Simulation summary

Q: What does HSE06 give for the point defect Re_Bi in rhombohedral Bi₂Te₃?
A: The shortest Re–Te separation, defect charge +1 is 2.74 Å, the rhenium displacement from the lattice site in the +1 charge state is 0.28 Å, the shortest Re–Te separation, defect charge 0 is 2.73 Å and the rhenium displacement from the lattice site in the 0 charge state is 0.30 Å.